Simulation summary

compound  symmetry  case  method  remark  result  measured
tetragonal AlSnY6  P4/mmm, No. 123  cell parameters taken from Sc6AlSn  DFT-PBEsol  -  phonon-limited in-plane resistivity ρab at room temperature 37.69 μΩ cm; e-ph resistivity at room temperature (I ∥ c) 39.90 μΩ cm; electron-phonon coupling strength λ 0.602; mean free path of electrons at room temperature 3.364 nm  -
tetragonal AgCd2GaSe4  I-42m, No. 121  -  DFT-r2SCAN  -  ΔHf -0.64 eV/atom  -
orthorhombic Ag2BaS4Sn  I222, No. 23  -  r2SCAN+D3(BJ)  -  theoretical band gap 0.85 eV  band gap 1.77 eV (orthorhombic, single crystal)
hexagonal AuCuGa2O4  P-6m2, No. 187  -  MACE-MPA-0 (machine-learned potential)  -  Hill shear modulus 45.72 GPa; VRH-averaged elastic modulus E 122.5 GPa; elastic stiffness constant C11 182.4 GPa; elastic stiffness constant C12 72.94 GPa; elastic stiffness constant C13 85.40 GPa; elastic stiffness constant C33 337.6 GPa  -
hexagonal Pt5Sn  P-62m, No. 189  -  r2SCAN+D3(BJ)  -  ΔHf -0.21 eV/atom  -
monoclinic ordered Sr0.2Ca0.8O  C2/m, No. 12  -  DFT-HSE06  -  theoretical band gap 5.16 eV  -
cubic AuCu4Hf  F-43m, No. 216  P = 8 GPa  MS-B86bl  -  theoretical band gap 0.00 eV  -
orthorhombic Al2Fe3GaNi3Ta3  Imm2, No. 44  -  SevenNet-0 (machine-learned potential)  -  ΔHf -0.45 eV/atom  -
rhombohedral Hf2N2Ta  R3m, No. 160  -  DFT-HSE06  -  theoretical band gap 0.00 eV  -
tetragonal O4PtSn  I41md, No. 109  -  DFT-PBEsol  -  ΔHf -1.13 eV/atom  -
NaTlSSe  I212121  -  HISS+SOC  -  theoretical band gap 2.06 eV  -
tetragonal GeNiPd  P4/nmm, No. 129  -  LDA (VWN)  -  density of states within about 0.2 eV of the Fermi energy 0.170 states/eV per atom  -
triclinic Al4GaN4P  P1, No. 1  -  r2SCAN+D3(BJ)  -  electron effective mass m* 0.38 m₀  -
In3IrAu2  P4/mmm  -  vdW-DF-cx  -  density of states within about 0.2 eV of the Fermi energy 0.387 states/eV per atom  -
chalcopyrite cadmium silicon arsenide  I-42d, No. 122  sheared by +1.5% between the [110] and [001] axes  DFT-r2SCAN  without LO-TO splitting  maximum zone-center phonon frequency (no LO-TO splitting) 386 cm⁻¹  -
rhombohedral AlRhS6Sc2  R-3, No. 148  -  vdW-DF2  -  S-wave velocity of the polycrystalline material 3.240 km/s; Debye temperature from elastic constants 392.8 K  -